Simulation summary

We ran LAK on Pd5CuIr4 (space group P2/m, monoclinic) (remark: doubtful: it includes the strain energy of another functional's geometry) and found that its energy of mixing from Ir2Pd3 and Ir2Cu3 in the R-3m structure is -15.58 meV/atom.